the aqueous equilibrium [Hf(C5H7O2)(OH)(H2O)4]²⁺ + C5H8O2 ⇌ [Hf(C5H7O2)2(H2O)4]²⁺ + H2O, ligand, in any protonation state: acetylacetonate by LC-ωPBE-D3(BJ)/SMD//B3LYP-D4 with no outer waters (remark: not checked against measurements, and ωB97M-V/SMD's mean absolute error on binding constants is 9.3 log units) → logarithmic equilibrium constant log K at 25 °C 3.7
conversion of [Zr(OH)4(H2O)2] to [Zr(C7H5O3)(OH)3(H2O)2] in water with uptake of C7H6O3 and release of H2O, ligand, in any protonation state: salicylate by ωB97M-V/C-PCM//B3LYP-D4 with no outer waters (remark: not checked against measurements, and ωB97M-V/SMD's mean absolute error on binding constants is 9.3 log units) → logarithmic equilibrium constant log K at 25 °C 6.2